DFT results

According to HSE06 on r²SCAN geometries, an In atom (bonded to 6 O; to 5 O without the defect; 2.66 Å from the defect) at interstitial H (charge -1; as a hydroxyl; nearest metals Zn at 2.6 Å, In at 2.7 Å, In at 2.8 Å, In at 3.0 Å and Ga at 3.2 Å) in amorphous 2:2:1 indium-gallium-zinc oxide (remark: such values missed their lab check, which had only other elements; a learned potential made the glass; metals trap two of the electrons, and in HSE06 such forms are almost never as stable as charge +1; includes a lasting rearrangement of the glass) has a ¹¹⁵In nuclear quadrupole coupling constant (C_Q) of -167 MHz. At the HSE06 hybrid DFT level, a native Zr interstitial in m-zirconium dioxide (energetically preferred configuration in each charge state) (remark: a doubtful state; not checked against measurements) shows an algebraically smallest eigenvalue of Pij, the elastic dipole tensor, in the +4 charge state with EF at the valence-band edge (positive if the crystal expands) of 16.2 eV, an intermediate principal value of the elastic dipole tensor (positive = expansive) for charge state +4, Fermi level at the VBM of 32.1 eV and a P1 in the +4 charge state for EF = Ev (elastic dipole principal values ordered P1 ≥ P2 ≥ P3, positive for dilatation of the crystal) of 34.4 eV. According to B3LYP-D4/C-PCM, the first transition state in the aqueous cleavage of the Si-O bond of Si(OH)2(O⁻)-OSiH3 (a cluster model of SiO2 in an alkali) by F⁻ (3 further explicit waters, etchant at 1 mol/L, associative path; at this point: Si-F forms) (remark: continuum solvation is poor at so high a charge) has a silicon–oxygen separation along the bond to the leaving group of 1.731 Å, an imaginary-mode frequency νi (magnitude) of 177 cm-1, a silicon–fluorine separation along the forming bond of 2.078 Å and an angle between the incoming and leaving groups at the reaction center of 168 degrees. At the transition-state theory on ωB97M(2)//PBE0-D3(BJ) level, the gas-phase reaction Ti(OtBu)4 + NH3 → Ti(NH2)(OtBu)3 + tBuOH (remark: not checked against measurements; the saddle lies below the separated products; the barrier from the reactants' complex may be much higher) shows a log10(k′/s⁻¹), with k′ the pseudo-first-order rate constant at 100 Pa co-reactant and 200 °C of -6.6, a log10(k′/s⁻¹), with k′ the pseudo-first-order rate constant at 100 Pa co-reactant and 300 °C of -5.1 and a log10(k′/s⁻¹), with k′ the pseudo-first-order rate constant at 100 Pa co-reactant and 400 °C of -4.1. According to DD-r²SCAN, the Ge interstitial in diamond cubic silicon (net magnetization 1 μB (q = +1), 0 μB (q = 0), metastable geometry for q = +1) (remark: one charge is never the lowest (negative U); one vibration describes it poorly; such values missed their lab check) has a Huang-Rhys parameter for charge state +1, from the relaxed geometry of charge state 0 of 25, an accepting-mode phonon energy ħΩ for charge state +1, along the +1/0 configuration coordinate of 11 meV, a Huang-Rhys parameter for charge state 0, from the relaxed geometry of charge state +1 of 23, an accepting-mode phonon energy ħΩ for charge state 0, along the +1/0 configuration coordinate of 14 meV and a photoluminescence linewidth at 0 K for recombination of a conduction-band electron with the defect in charge state +1 of 0.12 eV. According to ωB97M-V/SMD//B3LYP-D4, the aqueous cleavage of the Si-C bond of Si(OH)3-CH(SiH3)2 (a cluster model of SiC or SiCO) by acid hydrolysis with H3O⁺ (3 further explicit waters, etchant at 1 mol/L, dissociative path) (remark: this method missed its lab check; probably too high, as the hydronium must stay beside the bond) has an electronic energy ΔE of the prereaction complex referenced to the free reactants of -40.6 kJ/mol, an electronic energy of the first transition state relative to the separated reactants (H transfer) of 111.0 kJ/mol, an electronic energy of the first intermediate relative to the separated reactants (with the bond whole) of 95.3 kJ/mol, an electronic energy of the second transition state (Si–C bond breaking) with respect to the isolated reactants of 100.8 kJ/mol, an electronic energy of the second intermediate relative to the separated reactants (with the bond broken and nothing in its place) of 64.1 kJ/mol and an E_elec(PC) rel. to isolated reactants of -103.7 kJ/mol. At the r²SCAN+rVV10//rev-vdW-DF2 level, the surface reaction C2H4_ads → CH2CH_ads + H_ads on single-crystal Ru(0001) (remark: not checked against measurements) shows a reaction energy relative to isolated adsorbed species, without coadsorbate interactions of -0.35 eV. According to PBEsol (partly with r²SCAN force constants) + T-matrix and Boltzmann transport, Sb on the Si site in beta-silicon nitride (1E20 defects/cm3 of charge -1, Sb shifted off its lattice site (interstitial-like, adjacent vacancy), no phonon scattering by carriers, direction-averaged) (remark: the same calculation in r2SCAN missed its lab check on dopants that give free carriers; this method makes the pure crystal's conductivity far too high) has a lattice thermal conductivity κL at 300 K in the mass-only approximation for defect scattering of 71.9 W m⁻¹ K⁻¹. According to r²SCAN+rVV10//rev-vdW-DF2, Al(CH2CHCH2)(N(CH3)2)2(ads) on CoAl(110) with Al/Co surface termination (remark: the same calculation in rev-vdW-DF2 missed its lab check; the program warned about an electronic state; the slab's lower magnetic state isn't used) has an Ead (negative = bound) of -3.63 eV and an E_f (vs. Al(s), CH4(g), NH3(g), H2(g)) of 3.94 eV. At the r²SCAN+rVV10 level, an unsupported (010) nanosheet comprising 6 cationic layers of orthorhombic Pca21-Hf0.5Zr0.5O2 (Ps along c, interleaved Hf and Zr atomic layers, nothing adsorbed) (remark: not checked against measurements) shows a specific surface energy (mean of both faces) of 2.20 J m-2, a total energy relative to the bulk m-phase (P21/c) of 647.0 meV per cation, an energy of the parent bulk crystal relative to the bulk monoclinic (P21/c) phase of 38.7 meV per cation and an absolute vacuum-level difference between the two surfaces of 0.00 eV. At the PBEsol on rescaled r²SCAN geometries level, a free-standing 0.2 nm thick (110) film of cubic nickel monoaluminide (Pm-3m) (thickness 1 ML, temperature 300 K, current direction [1-10]) (remark: not checked against measurements) shows a ballistic conductance per unit width of 4.28 G₀/nm, a specific ballistic conductance Gb/A of 1.64 ×10¹⁵ S/m², a ballistic conductance per unit area relative to bulk of 1.59 and a σ/σ_bulk (same constant τ) of 1.90. At the r2SCAN meta-GGA level, an In atom (bonded to 7 O; to 6 O without the defect; 2.64 Å from the defect) at interstitial H (charge -1; as a hydroxyl; nearest metals Ga at 2.4 Å, In at 2.5 Å, In at 2.6 Å, Zn at 2.7 Å and In at 3.0 Å) in amorphous 2:1:1 indium-gallium-zinc oxide (remark: such values missed their lab check, which had only other elements; a learned potential made the glass; it may ionize in a larger cell; metals trap two of the electrons, and in HSE06 such forms are almost never as stable as charge +1) shows a ¹¹⁵In nuclear quadrupole coupling constant (C_Q) of 145 MHz and a ηQ of 0.49. At the harmonic transition-state theory on r²SCAN+rVV10//rev-vdW-DF2 level, the reaction Br2* → 2 Br* on Si-terminated TaSi2(10-12) (remark: the same calculation in rev-vdW-DF2 missed its lab check on barriers; the saddle is mainly another motion than the bond's breaking; a reactant or product has no intact minimum) shows a common logarithm of the rate constant of the back reaction in s⁻¹ per site, at 300 °C and unit coverages of -17.1. At the r²SCAN+rVV10//rev-vdW-DF2 level, SiICH2CHCH2 on the Si-terminated (111) surface of CoSi2 (remark: the same calculation in rev-vdW-DF2 missed its lab check) shows a ΔE_form (ref. CH4(g), SiH4(g), HI(g), H2(g)) of 0.85 eV. According to DFT (PBEsol), perovskite SrTiO3 (stress-free, space group R3c, pseudocubic axes a ≤ b ≤ c) (remark: not checked against measurements; functionals disagree on whether it's polar; the soft mode is very sensitive to the pseudopotentials; the cell is polar, so this may be a frozen ferroelectric's response; its symmetry isn't settled; omits the quantum motion that keeps real SrTiO3 non-polar) has an ionic polarisation using formal charges of 13.5 μC/cm2. At the DFT (PBEsol) level, wurtzite AlN with Li on 8.33% of the cation sites and Hf on 16.7% of the cation sites (stress-free, one quasi-random Al36Hf8Li4N48 cell) (remark: not checked against measurements) shows a cell length a of 3.215 Å and a lattice constant c of 4.989 Å.